First-principles data

formula & system & functional & distance of the chlorine atom from its nominal lattice position [Å] \\
\hline
α-Ga$_2$O$_3$ & chlorine dopant on an oxygen site, in the q = +1 charge state & r2SCAN & 0.16 \\